Calculated properties

[HSE06 ΔSCF on r²SCAN+rVV10 geometries] clean GaAs(110), surface As atom (bonded to 3 Ga, and to B of the adsorbate; 0.2 Å below the adsorbate-free surface's top heavy atom) beside intact adsorbed BF3, coverage 0.74 per nm² (remark: its lab check passed, but had no case like this; its calibration, in a metal, may not carry over): binding energy Eb of the arsenic 3d5/2 level with respect to the vacuum level of the surface without adsorbates (calibrated to one measured line) = 45.88 eV